Task: estimate the DD-r²SCAN result for N on O's site next to interstitial Li in wurtzite ZnO (P63mc) (in its lowest form at each charge) (remark: not checked against measurements).
Answer: lowest eigenvalue of the elastic dipole tensor in charge state 0 (positive for lattice expansion) 5.1 eV, intermediate eigenvalue of the elastic dipole tensor in charge state 0 (positive for lattice expansion) 5.2 eV and largest principal value of the elastic dipole tensor in charge state 0 (positive for lattice expansion) 6.0 eV

Q: What does HSE06 give for vanadium substituting for Ga in zinc blende gallium phosphide (most stable geometry for each charge state) (remark: not checked against measurements)?
A: The lowest principal value of the defect elastic dipole, q = -1, Fermi energy at the valence-band maximum (expansion positive) is 0.8 eV, the middle of the three eigenvalues of the elastic dipole P, charge state q = -1, Fermi level pinned at the VBM, P > 0 for expansion is 0.8 eV and the largest principal value of the elastic dipole tensor in charge state -1 with the Fermi level at the VBM (positive for lattice expansion) is 4.4 eV.

Task: estimate the HSEsol result for the F$_{\mathrm{O}}$–Ga$_{\mathrm{Sn}}$ complex in rutile tin dioxide (P4$_2$/mnm) (most stable geometry for each charge state) (remark: the supercell may bias an open shell's anisotropy; not checked against measurements).
Answer: lowest principal value of the defect elastic dipole, q = +1, Fermi energy at the valence-band maximum (expansion positive) -13.9 eV, middle of the three eigenvalues of the elastic dipole P, charge state q = +1, Fermi level pinned at the VBM, P > 0 for expansion -4.5 eV and largest principal value of the elastic dipole tensor in charge state +1 with the Fermi level at the VBM (positive for lattice expansion) 6.6 eV

Task: estimate the r2SCAN result for La on Hf's site next to interstitial H in HfO2 (Pca21) (in its lowest form at each charge) (remark: not checked against measurements).
Answer: lowest eigenvalue of the elastic dipole tensor in charge state 0 (positive for lattice expansion) 18.4 eV, intermediate eigenvalue of the elastic dipole tensor in charge state 0 (positive for lattice expansion) 21.6 eV and largest principal value of the elastic dipole tensor in charge state 0 (positive for lattice expansion) 23.4 eV

Q: What does HSE06 give for Be on B's site next to a vacancy of B in BN (F-43m) (in its lowest form at each charge) (remark: the pair may not be bound; not checked against measurements)?
A: The lowest principal value of the defect elastic dipole, q = -1, Fermi energy at the valence-band maximum (expansion positive) is 7.8 eV, the middle of the three eigenvalues of the elastic dipole P, charge state q = -1, Fermi level pinned at the VBM, P > 0 for expansion is 11.2 eV and the largest principal value of the elastic dipole tensor in charge state -1 with the Fermi level at the VBM (positive for lattice expansion) is 11.9 eV.

Q: What does PBEsol give for the Ge$_{\mathrm{Pt}}$–Va$_{\mathrm{Pt}}$ complex in face-centered cubic platinum (ground-state configuration along the migration path) (remark: this method missed its lab check)?
A: The algebraically smallest eigenvalue of P$_{ij}$, the elastic dipole tensor (positive if the crystal expands) is -13.7 eV, the middle principal value of the elastic dipole tensor P$_{ij}$ (positive = expands the crystal) is -13.1 eV and the largest principal value of the elastic dipole tensor (positive for lattice expansion) is -11.3 eV.

Task: estimate the DD-r²SCAN result for the Al$_{\mathrm{Ge}}$–F$_{\mathrm{O}}$ complex in rutile germania (most stable geometry for each charge state) (remark: not checked against measurements).
Answer: lowest eigenvalue of the elastic dipole tensor in charge state 0 (positive for lattice expansion) -2.8 eV, intermediate eigenvalue of the elastic dipole tensor in charge state 0 (positive for lattice expansion) -0.3 eV and largest principal value of the elastic dipole tensor in charge state 0 (positive for lattice expansion) 6.0 eV

Q: What does DD-r²SCAN give for Na on Mg's site next to Na on Mg's site in MgO (Fm-3m) (in its lowest form at each charge) (remark: the pair may not be bound; not checked against measurements)?
A: The lowest principal value of the defect elastic dipole, q = -2, Fermi energy at the valence-band maximum (expansion positive) is 12.9 eV, the middle of the three eigenvalues of the elastic dipole P, charge state q = -2, Fermi level pinned at the VBM, P > 0 for expansion is 13.5 eV and the largest principal value of the elastic dipole tensor in charge state -2 with the Fermi level at the VBM (positive for lattice expansion) is 14.9 eV.

Q: What does r2SCAN give for the La$_{\mathrm{Zr}}$–Si$_{\mathrm{Zr}}$ complex in monoclinic zirconium dioxide (P2$_1$/c) (most stable geometry for each charge state) (remark: not checked against measurements)?
A: The lowest principal value of the defect elastic dipole, q = -1, Fermi energy at the valence-band maximum (expansion positive) is -0.1 eV, the middle of the three eigenvalues of the elastic dipole P, charge state q = -1, Fermi level pinned at the VBM, P > 0 for expansion is 18.0 eV and the largest principal value of the elastic dipole tensor in charge state -1 with the Fermi level at the VBM (positive for lattice expansion) is 21.6 eV.

Q: What does r2SCAN give for Pd$_{\mathrm{i}}$ in zirconium silicate (I4$_1$/amd) (ground-state configuration along the migration path) (remark: a rival form or path lies close; not checked against measurements)?
A: The lowest eigenvalue of the elastic dipole tensor in charge state 0 (positive for lattice expansion) is 12.0 eV, the intermediate eigenvalue of the elastic dipole tensor in charge state 0 (positive for lattice expansion) is 15.1 eV and the largest principal value of the elastic dipole tensor in charge state 0 (positive for lattice expansion) is 17.7 eV.

Q: What does HSE06 give for Zr on La's site next to a vacancy of O in hexagonal La2O3 (P-3m1) (in its lowest form at each charge) (remark: not checked against measurements)?
A: The lowest principal value of the defect elastic dipole, q = +1, Fermi energy at the valence-band maximum (expansion positive) is -5.5 eV, the middle of the three eigenvalues of the elastic dipole P, charge state q = +1, Fermi level pinned at the VBM, P > 0 for expansion is -4.0 eV and the largest principal value of the elastic dipole tensor in charge state +1 with the Fermi level at the VBM (positive for lattice expansion) is 0.4 eV.

Q: What does DD-r²SCAN give for the C$_{\mathrm{N}}$–Mg$_{\mathrm{Al}}$ complex in wurtzite aluminum nitride (P6$_3$mc) (most stable geometry for each charge state) (remark: the spin is unsure; not checked against measurements)?
A: The lowest eigenvalue of the elastic dipole tensor in charge state 0 (positive for lattice expansion) is 7.7 eV, the intermediate eigenvalue of the elastic dipole tensor in charge state 0 (positive for lattice expansion) is 10.9 eV and the largest principal value of the elastic dipole tensor in charge state 0 (positive for lattice expansion) is 18.1 eV.